Calculated properties

LAK on r2SCAN geometries run on amorphous phase of InGaZnO4 (270 K/ps quench), O atom (bonded to 2 In, 1 Ga and 1 Zn at 2.02 to 2.15 Å), quenched sample no. 3, free of defects (remark: such values missed their lab check; a learned potential made the glass) finished: ¹⁷O quadrupole coupling constant (C_Q) = -2.78 MHz